formula; space group; system; theory; remark; net spin moment [Bohr magnetons per atom]
TiCo; Pm-3m; -3.6% [111] uniaxial strain; vdW-DF; doubtful; 0.36
C10H14N4NiO10; P-1; at 2 gigapascals; HSE06; -; 0.05
Cr2SbTe6; P-31m; -; HSEsol; -; 0.52
Co2Pt2Ni3; C2/m; +2.4% [010] uniaxial strain; HSE06; doubtful: it relaxed to a cell whose proportions differ from the given one's by over 8%; 1.08
CrAl3; I4/mmm; -; r²SCAN; -; 0.00
Hf4CrC2N3; I4mm; -; PBEsol; not the ground state; 0.21
CaFeSi2; Cmcm; at 7.5 gigapascals; mTASK; -; 0.00
V3CoNi3Si5; R3m; -; BEEF-vdW; -; 0.10